## Fe2Rh3Cu in P-3m1, (10-10) surface, 3.6 Å film
PBEsol results
remark: doubtful: the cell's symmetry or starting geometry may have kept it from a lower structure
vertical distance between the film's topmost and bottommost nuclei: 2.565 angstrom

## Cs3H2F in I4/mmm, (100) surface, 6.5 Å film
HSE06 results
vertical distance between the film's topmost and bottommost nuclei: 4.336 angstrom
min. internuclear distance: 2.951 angstrom